DFT results

Within PBEsol on r2SCAN+rVV10 geometries, a freestanding anatase-phase (I41/amd) TiO2 nanosheet with (100) faces and 8 cation layers (2×1 cell, with 2 × (O replaced by 2 F) on each face per 72 Å² cell) (remark: not checked against measurements; these methods wrongly put other TiO2 phases below rutile) is found to have an energy relative to the bulk rutile (P42/mnm) phase and free HF and H2O at 0 K of -56.2 meV per cation and an energy of the crystal that it was cut from relative to the bulk rutile (P42/mnm) phase of -63.4 meV per cation.